Simulation summary

fluorinated α-Al2O3(0001), with 5.1 terminal F and 5.1 bridging F per nm², etch step *AlF2 + HCl(g) → *AlF2-Cl + H (on 1 O) (HCl splitting its H-Cl bond), 1.37 nm² cell by r²SCAN+rVV10 → Al-Cl distance at the transition state (a bond that the reaction forms) 2.33 Å, chlorine–hydrogen separation in the transition state for the bond that breaks 1.46 Å, TS imag. freq. (lower limit) 589 cm-1